Simulation summary

| Formula | Symmetry | System | Functional | Remark | Result |
|---|---|---|---|---|---|
| ScLa2Y | P4/mmm, #123 | - | PBEsol | - | volume 31.0 Å³/atom |
| Sc4PAs3 | Cmmm, #65 | +1.5% uniaxial strain along [010] | r²SCAN | - | density of states within about 0.2 eV of the Fermi level 0.105 states/eV per atom; energy relative to the unstrained cell 2.592 meV/atom; uniaxial stress, positive in tension 2.717 GPa |
| BaPdGe3 | I4mm | at 1 GPa | r2SCAN-L | - | density of states within about 0.2 eV of the Fermi level 0.409 states/eV per atom |
| Al4NSb3 | I-42m, #121 | +4.5% uniaxial strain along [110] | r²SCAN | doubtful: the gap is so narrow that the bands may be crossed or inverted | calculated band gap 0.13 eV |
| CdPSeO2 | C2/m | - | HSE06+D3 | - | calculated smallest direct gap 3.341 eV |
| NiAs-type BaO | P63/mmc, #194 | -2% biaxial strain in the (11-20) plane | PBEsol | - | energy relative to the unstrained cell 6.535 meV/atom; mean in-plane stress, positive in tension -2.616 GPa |
| Hf2SnGeO8 | C222, #21 | - | r2SCAN+D3(BJ) | - | volume 13.0 Å³/atom |
| PdPt2Sb2 | R-3m, #166 | +2% uniaxial strain along [1-100] | WC | - | density of states within about 0.2 eV of the Fermi level 0.372 states/eV per atom |
| Si3C | P3m1 | at 5 GPa | GAM | - | density of states within about 0.2 eV of the Fermi level 0.198 states/eV per atom; mean Fermi velocity 5.165 10⁵ m/s; Drude plasma energy (mean over directions) 3.255 eV; Drude plasma energy (in the basal plane) 3.620 eV; Drude plasma energy (along c) 2.361 eV; resistivity times mean free path, ρλ (mean over directions) 25.93 10⁻¹⁶ Ω m² |
| LaGe5 | Immm, #71 | - | r²SCAN | - | longest distance from La to its first shell of neighbours 3.523 Å |
| RuSbAs | Pmn21, #31 | - | MS1 | doubtful | hole mass (harmonic mean over directions) 0.425 m_e |
| vacancy-ordered double perovskite Cs2HfBr6 | - | - | PBEsol | - | volume 34.8 Å³/atom |
| Sc2SiGeO7 | Cm, #8 | -2.25% biaxial strain in the (001) plane, other dimensions held | r2SCAN+D3(BJ)-ATM | - | mean electronic relative permittivity 3.456; long-wavelength refractive index (mean over directions) 1.859 |
| Ti4RuPd | P4/mmm, #123 | - | HSE06 | - | density of states within about 0.2 eV of the Fermi level 0.495 states/eV per atom; shear modulus (Hill average) 84.10 GPa; Young's modulus (Hill average) 216.3 GPa; elastic constant C11 304.7 GPa; elastic constant C12 95.84 GPa; elastic constant C13 126.2 GPa |
| PbGe2SSeTe | I4mm, #107 | - | r2SCANh+SOC | - | calculated smallest direct gap 0.681 eV |
| SrAgSi3 | I4mm, #107 | - | HSE06 | without LO-TO splitting | top optical phonon 358 cm-1 |
| BaHfV2O8 | P-3m1, #164 | +2% biaxial strain in the (10-10) plane | TPSSh | - | calculated band gap 4.09 eV |
| TlNa2CuO2 | I4mm, #107 | - | TASK | - | calculated smallest direct gap 1.257 eV |
| HfMg | P4/nmm, #129 | - | optPBE-vdW | - | volume 22.6 Å³/atom |
| VWMo2Si8 | P4/mmm, #123 | - | r2SCAN+SOC | - | energy of formation -0.41 eV/atom |
| Ti2NbB2 | P4/mbm, #127 | - | HSE06 | - | lowest optical phonon at the zone centre (negative if imaginary) 183.5 cm⁻¹ |
| Bi2Sb4O8Se | P-1, #2 | - | r2SCAN+D4 | - | volume 18.6 Å³/atom |
| InAl2BSb4 | Amm2, #38 | - | PET-MAD-S 1.6 (machine-learned potential) | - | energy of formation 0.05 eV/atom |
| Sn2SiC | P3m1, #156 | - | r²SCAN | - | lattice constant a 3.890 Å; lattice constant c 6.545 Å; density 5.374 g/cm³; mean distance to the nearest neighbour 2.315 Å; mean distance from Sn to its nearest neighbour 2.275 Å |